First-principles data

| Compound | Space group | Case | Theory | Result |
|---|---|---|---|---|
| CaPd$_{3}$Au$_{2}$ | P6/mmm | - | PET-OMat-S (machine-learned potential) | ΔE$_{f}$ -0.5 eV per atom |
| VNO$_{5}$ | P4/nmm | - | r2SCAN+D3(BJ) | ΔE$_{f}$ -1.0 eV per atom |
| AlLa$_{2}$Y | P4/mmm | - | DFT (LDA) | D(E) averaged from about 0.2 eV below to about 0.2 eV above E$_{F}$ 1.318 states/eV per atom; mean Fermi velocity ⟨v$_{F}$⟩ 3.031 10⁵ m/s |
| Co$_{2}$PdPt$_{5}$ | I4/mmm | [001] axis strained uniaxially by +2.4% | DFT-PBEsol | cell volume per atom 14 Å3/atom |
| Ca$_{5}$As$_{7}$P | Cm | - | DFT-r2SCAN | hole effective mass (harmonic mean over directions) 0.342 m0; highest Γ-point phonon frequency of the simulation cell 382.2 cm-1; mixing energy relative to Ca$_{5}$P$_{8}$ and Ca$_{5}$As$_{8}$ in the C2/m structure -10.79 meV/atom |
| Ti$_{6}$W$_{3}$Ni$_{2}$Pd | Immm | - | DFT-r2SCAN | density 9.907 g/cm³; mean NN distance 2.654 Å; unit cell dimension a 4.379 Å; b 6.196 Å; c 13.13 Å; average bond length from Ni to its 8 closest atoms 2.667 Å |
| ZnGa$_{2}$STe$_{2}$Se | P1 | -0.8% (100) biaxial strain | DFT-r2SCAN | unit cell dimension a 5.793 Å; b 5.785 Å; c 6.808 Å; density 5.112 g/cm³; mean NN distance 2.421 Å; minimum first-shell distance around S 2.309 Å |
| ordered K$_{0.75}$Na$_{0.25}$CN | Pm | - | DFT-r2SCAN | CBM effective mass 1.73 m0 |